{"compound": "ZnHfF6", "space_group": "R-3", "method": "PET-MAD-S 1.6 (machine-learned potential)", "elastic constant C44 [GPa]": 30.60, "Poisson's ratio (Hill average)": 0.017, "longitudinal speed of sound in a polycrystal [km/s]": 2.853, "transverse speed of sound in a polycrystal [km/s]": 2.000, "elastic Debye temperature [K]": 266.0}
{"compound": "cubic Nb₂MoRu intermetallic", "space_group": "Fm-3m", "method": "GGA-PBEsol", "elastic constant C44 [GPa]": 86.15, "Poisson's ratio (Hill average)": 0.308, "longitudinal speed of sound in a polycrystal [km/s]": 6.273, "transverse speed of sound in a polycrystal [km/s]": 3.305, "elastic Debye temperature [K]": 438.2}
{"compound": "Hf2RuPd", "space_group": "Fm-3m", "method": "GGA-PBEsol", "elastic constant C44 [GPa]": 67.68, "Poisson's ratio (Hill average)": 0.403, "longitudinal speed of sound in a polycrystal [km/s]": 4.193, "transverse speed of sound in a polycrystal [km/s]": 1.691, "elastic Debye temperature [K]": 221.6}
{"compound": "rhombohedral Sc₂SeO", "space_group": "R-3m", "method": "HSE", "elastic constant C44 [GPa]": 85.35, "Poisson's ratio (Hill average)": 0.222, "longitudinal speed of sound in a polycrystal [km/s]": 6.818, "transverse speed of sound in a polycrystal [km/s]": 4.076, "elastic Debye temperature [K]": 542.1}
{"compound": "rhombohedral lutetium scandium aluminum oxide (LuScAl₂O₆)", "space_group": "R3", "method": "MACE-MPA-0 (machine-learned potential)", "elastic constant C44 [GPa]": 96.82, "highest zone-centre vibration of the computed cell [cm⁻¹]": 706.8, "energy of mixing from LuSc3O6 and LuAl3O6 in the R3 structure [meV/atom]": -13.04, "Poisson's ratio (Hill average)": 0.253, "longitudinal speed of sound in a polycrystal [km/s]": 6.900, "transverse speed of sound in a polycrystal [km/s]": 3.969}
{"compound": "hexagonal ScZr₃ intermetallic", "space_group": "P-6m2", "method": "PET-OMat-S (machine-learned potential)", "elastic constant C44 [GPa]": 34.49, "Poisson's ratio (Hill average)": 0.282, "longitudinal speed of sound in a polycrystal [km/s]": 4.863, "transverse speed of sound in a polycrystal [km/s]": 2.679, "elastic Debye temperature [K]": 309.9}
{"compound": "hexagonal sodium copper selenide (NaCuSe)", "space_group": "P-6m2", "method": "SevenNet-l3i5 (machine-learned potential)", "elastic constant C44 [GPa]": 4.73, "Poisson's ratio (Hill average)": 0.342, "longitudinal speed of sound in a polycrystal [km/s]": 3.692, "transverse speed of sound in a polycrystal [km/s]": 1.808, "elastic Debye temperature [K]": 219.3}
{"compound": "cubic zinc hafnium oxide (Zn₆HfO₈)", "space_group": "Fm-3m", "method": "HSE", "elastic constant C44 [GPa]": 81.94, "Poisson's ratio (Hill average)": 0.325, "longitudinal speed of sound in a polycrystal [km/s]": 5.677, "transverse speed of sound in a polycrystal [km/s]": 2.890, "elastic Debye temperature [K]": 436.6}
{"compound": "MoRh5", "space_group": "P-62m", "method": "PET-OMAD-S (machine-learned potential)", "elastic constant C44 [GPa]": 123.0, "Poisson's ratio (Hill average)": 0.306, "longitudinal speed of sound in a polycrystal [km/s]": 6.218, "transverse speed of sound in a polycrystal [km/s]": 3.289, "elastic Debye temperature [K]": 457.9}
{"compound": "rhombohedral InAl₄SbAs₄", "space_group": "R3m", "method": "PET-OMAD-S (machine-learned potential)", "elastic constant C44 [GPa]": 27.75, "Poisson's ratio (Hill average)": 0.281, "Vickers hardness (empirical estimate) [GPa]": 4.660, "longitudinal speed of sound in a polycrystal [km/s]": 4.878, "transverse speed of sound in a polycrystal [km/s]": 2.692, "elastic Debye temperature [K]": 304.9}
{"compound": "hexagonal yttrium lithium oxide (YLiO₂)", "space_group": "P6₃/mmc", "method": "LDA+U", "elastic constant C44 [GPa]": -0.92}
{"compound": "trigonal Ti₄W₅ intermetallic", "space_group": "P-3m1", "method": "EAM (force field)", "elastic constant C44 [GPa]": 87.92, "Poisson's ratio (Hill average)": 0.303, "longitudinal speed of sound in a polycrystal [km/s]": 5.370, "transverse speed of sound in a polycrystal [km/s]": 2.856, "elastic Debye temperature [K]": 372.5}
{"compound": "CsIrSe2", "space_group": "R3m", "method": "PET-OMat-S (machine-learned potential)", "elastic constant C44 [GPa]": 22.58, "Poisson's ratio (Hill average)": 0.272, "longitudinal speed of sound in a polycrystal [km/s]": 3.477, "transverse speed of sound in a polycrystal [km/s]": 1.945, "elastic Debye temperature [K]": 217.0}
{"compound": "trigonal Al₃PBiSb", "space_group": "P3m1", "method": "PET-OMAD-S (machine-learned potential)", "elastic constant C44 [GPa]": 24.05, "Poisson's ratio (Hill average)": 0.298, "longitudinal speed of sound in a polycrystal [km/s]": 4.409, "transverse speed of sound in a polycrystal [km/s]": 2.366, "elastic Debye temperature [K]": 262.9}
{"compound": "hexagonal lithium strontium antimonide (LiSrSb)", "space_group": "P-6m2", "method": "SevenNet-l3i5 (machine-learned potential)", "elastic constant C44 [GPa]": 12.94, "Poisson's ratio (Hill average)": 0.289, "longitudinal speed of sound in a polycrystal [km/s]": 3.673, "transverse speed of sound in a polycrystal [km/s]": 2.001, "elastic Debye temperature [K]": 215.5}
{"compound": "rhombohedral SbRuF₆", "space_group": "R-3", "method": "PET-OMat-S (machine-learned potential)", "elastic constant C44 [GPa]": 28.14, "Poisson's ratio (Hill average)": 0.154, "longitudinal speed of sound in a polycrystal [km/s]": 2.941, "transverse speed of sound in a polycrystal [km/s]": 1.881, "elastic Debye temperature [K]": 243.3}
{"compound": "tetragonal TaNb₂Au₃ intermetallic", "space_group": "P4/mmm", "method": "MACE-MPA-0 (machine-learned potential)", "elastic constant C44 [GPa]": 108.6, "Poisson's ratio (Hill average)": 0.348, "longitudinal speed of sound in a polycrystal [km/s]": 4.455, "transverse speed of sound in a polycrystal [km/s]": 2.151, "elastic Debye temperature [K]": 276.9}
{"compound": "cubic MgTaNi₂ intermetallic", "space_group": "Fm-3m", "method": "GGA-PBEsol", "elastic constant C44 [GPa]": 86.78, "Poisson's ratio (Hill average)": 0.326, "longitudinal speed of sound in a polycrystal [km/s]": 5.144, "transverse speed of sound in a polycrystal [km/s]": 2.613, "elastic Debye temperature [K]": 365.0}
{"compound": "cubic CuInSn intermetallic", "space_group": "F-43m", "method": "r²SCAN", "elastic constant C44 [GPa]": 24.82, "Poisson's ratio (Hill average)": 0.337, "longitudinal speed of sound in a polycrystal [km/s]": 3.766, "transverse speed of sound in a polycrystal [km/s]": 1.869, "elastic Debye temperature [K]": 225.2}
{"compound": "NbOsSb", "space_group": "F-43m", "method": "HSE", "elastic constant C44 [GPa]": 87.74, "Poisson's ratio (Hill average)": 0.317, "longitudinal speed of sound in a polycrystal [km/s]": 5.323, "transverse speed of sound in a polycrystal [km/s]": 2.756, "elastic Debye temperature [K]": 341.1}
{"compound": "trigonal NbMoAl₁₀ intermetallic", "space_group": "P312", "method": "PET-OMat-S (machine-learned potential)", "elastic constant C44 [GPa]": 106.9, "Poisson's ratio (Hill average)": 0.179, "longitudinal speed of sound in a polycrystal [km/s]": 7.583, "transverse speed of sound in a polycrystal [km/s]": 4.741, "elastic Debye temperature [K]": 619.5}
{"compound": "LaBiO2S", "space_group": "P3m1", "method": "PET-OMAD-S (machine-learned potential)", "elastic constant C44 [GPa]": 43.94, "Poisson's ratio (Hill average)": 0.294, "longitudinal speed of sound in a polycrystal [km/s]": 4.506, "transverse speed of sound in a polycrystal [km/s]": 2.436, "elastic Debye temperature [K]": 304.4}
{"compound": "MgLa2Zn3Al4", "space_group": "P-4m2", "method": "PET-MAD-S 1.6 (machine-learned potential)", "elastic constant C44 [GPa]": 52.40, "Poisson's ratio (Hill average)": 0.262, "longitudinal speed of sound in a polycrystal [km/s]": 4.906, "transverse speed of sound in a polycrystal [km/s]": 2.785, "elastic Debye temperature [K]": 336.8}
{"compound": "tetragonal beryllium silver lead telluride (BeAg₂PbTe₄)", "space_group": "I-42m", "method": "PET-OMAD-S (machine-learned potential)", "elastic constant C44 [GPa]": 16.25, "Poisson's ratio (Hill average)": 0.391, "longitudinal speed of sound in a polycrystal [km/s]": 2.989, "transverse speed of sound in a polycrystal [km/s]": 1.265, "elastic Debye temperature [K]": 136.7}